a-SiO2 (4.1 OH/nm²), band of the Hf-O stretch of O bonded to C and Hf (mixed with the O-C stretch of CH3 bonded to O; one mode per cell) at the reacting site after the step O-H* + O-Hf(OMe)3* → (O)2Hf(OMe)2* + MeOH (earlier: Hf(OMe)4 monomer binds at O-H and loses OMe as MeOH), 1.5 nm² cell | PBEsol (remark: one small patch, and a learned potential made the glass; the product may have lower forms) | mean bond distance of the stretching bonds 1.894 Å